rev-vdW-DF2 gives the band of the N-C stretch of CH3 bonded to N (mixed with the rock of CH3 bonded to N; N-C stretch of CH2 bonded to C and N; the higher in wavenumber of 2 such; one mode per cell) at the reacting site after the step Hf(NEtMe)4 → Hf(NEtMe)3* + NEtMe* on pristine Si(100) in the p(2×2) asymmetric-dimer structure (1.2 nm² cell) (remark: the product may have lower forms) a d_avg of the bonds involved in the stretching mode of 1.450 angstrom.
r2SCAN+rVV10 gives the band of the C-H stretch of CH bonded to two C and Ru (5 modes per cell) at the reacting site after the step O-H* + RuCp2 → O-Ru(C5H5)* + CpH on α-cristobalite SiO₂(101) slab bearing 4.9 single silanols (≡Si-OH) per square nanometer of surface (1.6 nm² cell) (remark: the product may have lower forms) a d_avg of the bonds involved in the stretching mode of 1.081 angstrom and a Cartesian interatomic force constant along the bond of 33.7 eV/Å².